Calculations on V on Ga's site in β-Ga2O3 (C2/m) (octahedral Ga site, charge +2, no free-carrier scattering, 1e20 defects/cm³) with r2SCAN + T-matrix and Boltzmann transport (remark: this method missed its lab check on dopants that give free carriers; the defect's scattering is probably a little low; the change in the bonds probably reaches beyond the atoms calculated; the longest shear waves are probably too slow) yield an average rate of phonon scattering by defects at 1 THz of 0.85 ns⁻¹. With r2SCAN + T-matrix and Boltzmann transport, we obtain for substitutional H on the N site (H$_{N}$) in cubic BN (charge state 0, optimized geometry with off-center H, 1E20 defects/cc) (remark: this method missed its lab check) an average rate of phonon scattering by defects at 3 THz of 1.0 ns⁻¹, an average rate of phonon scattering by defects at 4 THz of 3.6 ns⁻¹, an average rate of phonon scattering by defects at 6 THz of 28 ns⁻¹, an average rate of phonon scattering by defects at 8 THz of 170 ns⁻¹, an average rate of phonon scattering by defects at 12 THz of 300 ns⁻¹ and an average rate of phonon scattering by defects at 16 THz of 160 ns⁻¹. With r2SCAN + T-matrix and Boltzmann transport, we obtain for substitutional Cr on the Al site (Cr$_{Al}$) in α-Al$_{2}$O$_{3}$ (R$\bar{3}$c) (q = -1, S = 4/2, without phonon–carrier scattering, n$_{def}$ = 1×10²⁰ cm⁻³) (remark: this method missed its lab check on dopants that give free carriers; the defect's scattering is probably a little low; leaves out scattering by the defect's spin or reorientation) an average rate of phonon scattering by defects at 2 THz of 4.6 ns⁻¹, an average rate of phonon scattering by defects at 3 THz of 47 ns⁻¹, an average rate of phonon scattering by defects at 4 THz of 200 ns⁻¹, an average rate of phonon scattering by defects at 6 THz of 180 ns⁻¹, an average rate of phonon scattering by defects at 8 THz of 130 ns⁻¹ and an average rate of phonon scattering by defects at 12 THz of 120 ns⁻¹. With HSE06 (partly with r2SCAN force constants) + T-matrix and Boltzmann transport, we obtain for Er on In's site in ZnInGaO4 (R3m) (ordered model, neutral, 1e20 defects/cm³) (remark: the same calculation in r2SCAN missed its lab check; the real, disordered material conducts heat much less well) an average rate of phonon scattering by defects at 2 THz of 48 ns⁻¹. With PBEsol (partly with r2SCAN force constants) + T-matrix and Boltzmann transport, we obtain for C at an interstitial site (C$_{i}$) in MgO (defects of charge +4 at 1 × 10²⁰ cm⁻³, no scattering by free electrons or holes) (remark: the same calculation in r2SCAN missed its lab check on dopants that give free carriers; the defect's scattering is probably a little low) an average rate of phonon scattering by defects at 2 THz of 14 ns⁻¹, an average rate of phonon scattering by defects at 3 THz of 59 ns⁻¹, an average rate of phonon scattering by defects at 4 THz of 340 ns⁻¹, an average rate of phonon scattering by defects at 6 THz of 250 ns⁻¹, an average rate of phonon scattering by defects at 8 THz of 310 ns⁻¹ and an average rate of phonon scattering by defects at 12 THz of 380 ns⁻¹.